{"compound": "hexagonal SnNaAs", "space_group": "#186", "method": "r2SCAN", "optical permittivity ε_opt": 10.18}
{"compound": "monoclinic MgGeI4", "space_group": "#10", "method": "HSE06", "theoretical minimum direct energy gap [eV]": 3.21}
{"compound": "monoclinic MoTa2H2", "space_group": "#15", "method": "r2SCAN", "magnetization M [Bohr magnetons per atom]": 0.00}
{"compound": "orthorhombic NiSrO2", "space_group": "#63", "method": "r2SCAN+U", "frequency of the highest optical mode at q = 0 neglecting LO–TO splitting [cm⁻¹]": 639}
{"compound": "hexagonal WPtN2", "space_group": "#187", "method": "r2SCAN", "enthalpy of formation [eV/atom]": -0.26}
{"compound": "NaZnGaN2", "space_group": "P3m1", "method": "r2SCAN", "magnetization M [Bohr magnetons per atom]": 0.00}
{"compound": "orthorhombic PdBaH4", "space_group": "#71", "method": "r2SCAN+rVV10", "D_calc [g/cm3]": 4.90, "E_hull (compound itself excluded from the hull) [meV per atom]": -4, "cohesive energy [eV/atom]": 3.15}
{"compound": "PaRuGa2", "space_group": "Cmcm", "method": "r2SCAN", "volume per atom [Å3/atom]": 18.2}
{"compound": "orthorhombic VCuO2F2", "space_group": "#63", "method": "r2SCAN+rVV10", "magnetization M [Bohr magnetons per atom]": 0.00}
{"compound": "trigonal Al3Pt2", "space_group": "#164", "method": "PBEsol", "phonon-limited resistivity along the most conductive direction at 300 K [micro-ohm cm]": 5.23, "ratio of the resistivity along the least conductive direction to that along the most conductive": 1.77, "electron-phonon resistivity at 77 K in the Ziman approximation [micro-ohm cm]": 0.81, "temperature coefficient of the phonon-limited resistivity at 300 K [% per K]": 0.39, "Drude transport lifetime τ_tr at T = 300 K [fs]": 27.1, "Drude plasma frequency ω_p from PBEsol [eV]": 5.44}
{"compound": "LiGaSe2", "space_group": "I4/mcm", "method": "HSE06+D3", "enthalpy of formation [eV/atom]": -0.93}
{"compound": "RbSn2F5", "space_group": "Imm2", "system": "gap: G0W0, wavelength: 240, thickness: 500", "method": "r2SCAN+rVV10", "theoretical Kane energy at the minimum direct band gap [eV]": 3.62}
{"compound": "tetragonal In4Tl4RhAc2", "space_group": "#123", "method": "PBEsol with the coupling to phonons", "electronic specific heat coefficient γ [mJ/(mol K²)]": 13.68}
{"compound": "Li2CuBN2", "space_group": "I4/mmm", "method": "HSE06", "enthalpy of formation [eV/atom]": -0.50}
{"compound": "tetragonal ZnTl2GeO4", "space_group": "#82", "method": "r2SCAN", "electron effective mass for density of states calculations [mₑ]": 2.49, "electron effective mass in the lightest direction [mₑ]": 0.64, "maximum directional electron effective mass [mₑ]": 1.39, "energy of the next band above the CBM at the same k-point, relative to the CBM [eV]": 1.25, "DOS effective mass m_d* for holes [mₑ]": 2.31, "lowest hole effective mass in any crystal direction [mₑ]": 1.82}
{"compound": "trigonal BaMoO4 (barium molybdate)", "space_group": "#143", "lab value": "BaMoO4 (tetragonal, I41/a): formation enthalpy -1538 kJ/mol", "method": "r2SCAN", "enthalpy of formation [eV/atom]": -2.65}